| Crystal | Space group | Theory | Calculated onset–gap separation (E_onset − E_gap) [eV] | Direct absorption edge (α = 10 μm⁻¹) [eV] | Optical absorption coefficient for vertical transitions at a wavelength of 589 nm [per μm] | Ideal solar cell efficiency for a 0.5 μm thick absorber with direct absorption only [%] |
|---|---|---|---|---|---|---|
| Ag2Sc2ZrS6 | P-31m | r²SCAN shifted to the HSE06 gap | 0.41 | 2.23 | 0.00 | 15.3 |
| Ba2CdTe2F2 | P-4m2, #115 | r²SCAN+rVV10 shifted to the HSE06 gap | 0.13 | 3.81 | 0.00 | 7.8 |
| thallium scandium neptunium sulfide Tl2ScNpS4 | P2/m, #10 | r²SCAN+rVV10 shifted to the HSE06 gap | 0.36 | 1.97 | 16 | 20.0 |
| Ag2Rh2TiS6 | C2/m | r²SCAN shifted to the HSE06 gap | 0.52 | 1.89 | 37 | 18.5 |